Crystal; Space group; System; observed; Theory; Remark; Electron band mass [m0]
Sn3Zr2O10; Cmmm; -; -; r2SCAN; -; 0.45
Zr2SnGeO8; Cmm2; -; -; TPSS; -; 0.61
Hg2BaSi2Se7; Pc; +3% biaxial strain in the (001) plane, other dimensions held; -; PBE; -; 0.34
Li2La2Ti3O10; I4/mmm; at 12 GPa; -; r²SCAN+rVV10; -; 0.61
Li6O2ClBr; P4/mmm; +1% biaxial strain in the (001) plane; -; PBEsol; -; 0.42
15R-zinc sulfide; R3m; +4.5% shear strain between [11-20] and [1-100]; unstrained ZnS (phase not stated): electron mass 0.27 m_e (300 K, zincblende and wurtzite not distinguished); PBEsol; -; 0.17
ordered GaSe0.25S0.75; P3m1; +1.5% biaxial strain in the (0001) plane, other dimensions held; -; PBE+D3(BJ); -; 0.17
GaAl2P3; I-4m2; -1% biaxial strain in the (100) plane; -; PBEsol; -; 0.33
BiSbI6; -; two-dimensional crystal, -1% uniaxial strain along a shortest lattice vector; -; PBE; -; 0.50
Pb3ZrTi2O9; P4/mmm; -; -; r2SCAN; -; 0.78
In2AlP3; I-4m2; -; -; GLLB-SC; -; 0.14
NaLiNb2O6; R3; +3.6% biaxial strain in the (0001) plane; -; rev-vdW-DF2; doubtful: the k-points may have missed a band edge, or a crossing of bands; 1.14
NbTl6AsSe8; P-43m; -1% biaxial strain in the (001) plane; -; PBE; -; 0.38
Zr2HfSiO8; I-42m; on the lattice of HfZr2TiO8; -; PBEsol; -; 1.45
cubic perovskite cesium lead fluoride; -; -; -; PBE; -; 0.42
ordered In0.75Ga0.125Al0.125P; Pm; -; -; PBEsol; -; 0.11
ZnMg6Se7; R-3m; -; -; PBE; -; 0.32
cubic perovskite cesium calcium bromide; -; -; -; TPSS; -; 0.34
ordered Hf0.5Ti0.5O2; C2/m; -; -; PBE; -; 3.17
ordered Hf0.25Zr0.75O2; C2/c; -; -; PBEsol; -; 0.80
Sr2BaCl6; P-6; -3% biaxial strain in the (0001) plane; -; r2SCAN; -; 0.58
thortveitite (scandium disilicate); C2/m; -; -; r2SCAN; -; 1.98
GaBP2; P-4m2; -; -; PBEsol; doubtful: the gap is so narrow that the bands may be inverted; 0.25
Sn5MgO6; P4mm; -1.5% biaxial strain in the (001) plane; -; PBE+D3(BJ); doubtful: the gap is so narrow that the bands may be inverted; 0.35